Calculated properties

* Ru2Al3 (I4/mmm), dissolved Nb, rich limits set by the pure elements or spontaneous vacancies, ignoring other compounds: PBEsol on r2SCAN geometries (remark: the same calculation in r2SCAN missed its lab check; this route is in doubt) equilibrium E_a for Ru-vacancy-assisted diffusion from the ground-state site, Ru-rich 8.05 eV, equilibrium activation energy for diffusion by the Al vacancy mechanism, relative to its most stable site (Ru-rich limit) 3.14 eV, equilibrium activation energy for diffusion by the Ru vacancy mechanism, relative to its most stable site (Al-rich limit) 3.73 eV, equilibrium E_a for Al-vacancy-assisted diffusion from the ground-state site, Al-rich 4.41 eV